Simulation summary

compound; space group; case; method; avg. NN distance rNN [Å]; extent of the slab's atomic coordinates along the surface normal [Å]; minimum nearest-neighbour distance [Å]
Au1 Ni1 Sn2; P-3m1; (11-20) face, d_slab = 6.3 Å; GGA-PBE; 2.606; 4.137; 2.555
In3 Ru1; P4_2/mnm; (001) face, d_slab = 7.4 Å; GGA-PBE; 2.708; 7.095; 2.640
Mg2 N4 Si1 Sn1; I-4; (100) face, d_slab = 7.1 Å; GGA-PBE; 1.862; 6.420; 1.715
Hf1 O4 Zr1; I4_1/a; (110) face, d_slab = 5.3 Å; DFT-LDA; 2.048; 4.465; 1.969